monoclinic CdHg4ZnS6(010) surface (Cm), 6.1 Å thick film; DFT-PBEsol; ionization potential: 5.70 eV
Cs2Cd2SPo2 (C2/m), (010) surface, 7.1 Å film; DFT-HSE06; mean NN distance: 2.855 Å; film thickness (nucleus to nucleus): 5.240 Å; smallest interatomic separation: 2.417 Å
monoclinic Ag3Zn3Al2(010) surface (C2/m), 11.4 Å thick film; DFT-r2SCAN; electron work function: 4.52 eV
ilmenite-type ZnSnO3 (R-3), W substituting for Zn, 1 in 8; DFT (LDA) (remark: doubtful: it includes the strain energy of another functional's geometry); energy of substitution: 1.91 eV